Simulation summary

hafnium orthosilicate [I4$_1$/amd], substitutional Co impurity at the Hf site, net spin 6 μB at charge +1 and 5 μB at charge 0; DD-r²SCAN (remark: the same atoms are lower as another defect; the spin is unsure); ΔQ (+1/0): 3.10 amu^½ Å; maximum ionic displacement between the +1 and 0 charge states: 0.22 angstrom
zincblende SiGe, substitutional Zn impurity at the Si site, an ordered alloy, net spin 1 μB at charge -1 and 0 μB at charge -2; HISS; ΔQ (-1/-2): 1.82 amu^½ Å; maximum ionic displacement between the -1 and -2 charge states: 0.10 angstrom
beta-Ga2O3 [C2/m], S on O's site, on the O site with 3 Ga neighbours at a mean 1.91 Å, net spin 0 μB at charge +2 and 1 μB at charge +1; DD-r²SCAN (remark: one charge is never the lowest (negative U)); ΔQ (+2/+1): 5.82 amu^½ Å; maximum ionic displacement between the +2 and +1 charge states: 0.81 angstrom
α-Al2O3 [R-3c], interstitial Al, net spin 0 μB at charge -1 and 1 μB at charge -2, in a metastable form at charge -1; r²SCAN; ΔQ (-1/-2): 2.87 amu^½ Å; maximum ionic displacement between the -1 and -2 charge states: 0.25 angstrom